DFT results

Q: What does vdW-DF3-opt2 give for HgAu2Pd4Ho (I4/mmm, tetragonal)?
A: The ρ_calc is 14.37 g/cm³, the E_hull (compound itself excluded from the hull) is 4 meV atom⁻¹ and the total density of states (TDOS) at EF is 0.24 per eV per atom.

Q: What does r²SCAN+U give for MoCuK2F6 (P-3m1, trigonal)?
A: The ρ_calc is 3.68 g/cm³ and the E_hull (compound itself excluded from the hull) is 178 meV atom⁻¹.

Task: estimate the PBE result for EuTa2O6 (P-31m).
Answer: ρ_calc 7.79 g/cm³, E_hull (compound itself excluded from the hull) 14 meV atom⁻¹ and E_coh per atom 7.08 eV atom⁻¹

Q: What does r²SCAN+U give for GaCrB2O6 (R-3, rhombohedral)?
A: The ρ_calc is 4.61 g/cm³ and the E_hull (compound itself excluded from the hull) is 0 meV atom⁻¹.